Simulation summary

[r2SCAN+rVV10] rocksalt MgO with 3 Mg replaced by Be in a supercell of 16 formula units, P1, one SQS, σ_ij = 0, pseudocubic frame with a ≤ b ≤ c (remark: this method missed its lab check): soft-mode frequency along the a axis = 349 cm^-1, frequency of the soft mode polarized along b = 415 cm^-1, soft-mode frequency ω_s in the c direction = 440 cm^-1, soft-mode fraction of the ionic dielectric tensor component ε_ion,aa = 0.08, soft-mode fraction of the ionic dielectric tensor component ε_ion,bb = 0.22, soft-mode fraction of the ionic dielectric tensor component ε_ion,cc = 0.11
[LDA] SrTiO₃ perovskite, (111) film, -1% epitaxial strain, P1̄ structure, pseudocubic cell with a ≤ b ≤ c (remark: the same calculation in r2SCAN+rVV10 missed its lab check; functionals disagree on whether it's polar; the soft mode is very sensitive to the pseudopotentials; r2SCAN+rVV10 missed a lab check of how strain shifts anatase's soft mode; omits the quantum motion that keeps real SrTiO3 non-polar): soft-mode frequency along the a axis = 78 cm^-1, frequency of the soft mode polarized along b = 78 cm^-1, soft-mode frequency ω_s in the c direction = 78 cm^-1, soft-mode fraction of the ionic dielectric tensor component ε_ion,aa = 0.59, soft-mode fraction of the ionic dielectric tensor component ε_ion,bb = 0.58, soft-mode fraction of the ionic dielectric tensor component ε_ion,cc = 0.10
[LDA] rutile TiO2, (001) film at 0% biaxial strain, space group P42/mnm, the ideal rutile cell's axes a ≤ b (remark: the same calculation in r2SCAN+rVV10 missed its lab check; r2SCAN+rVV10 missed a lab check of how strain shifts anatase's soft mode; undoped rutile TiO2 comes out much too soft): soft-mode frequency along the a axis = 129 cm^-1, frequency of the soft mode polarized along b = 129 cm^-1, soft-mode frequency ω_s in the c direction = 123 cm^-1, soft-mode fraction of the ionic dielectric tensor component ε_ion,aa = 0.97, soft-mode fraction of the ionic dielectric tensor component ε_ion,bb = 0.97, soft-mode fraction of the ionic dielectric tensor component ε_ion,cc = 1
[LDA] rutile TiO2 with 2 Al for Ti and 1 O vacancy in 8 formula units, lowest arrangement found, (100) film at +2% biaxial strain, space group P1, the ideal rutile cell's axes (remark: the same calculation in r2SCAN+rVV10 missed its lab check; r2SCAN+rVV10 missed a lab check of how strain shifts anatase's soft mode; undoped rutile TiO2 comes out much too soft): soft-mode frequency along the a axis = 269 cm^-1, frequency of the soft mode polarized along b = 269 cm^-1, soft-mode frequency ω_s in the c direction = 124 cm^-1, soft-mode fraction of the ionic dielectric tensor component ε_ion,aa = 0.14, soft-mode fraction of the ionic dielectric tensor component ε_ion,bb = 0.20, soft-mode fraction of the ionic dielectric tensor component ε_ion,cc = 0.58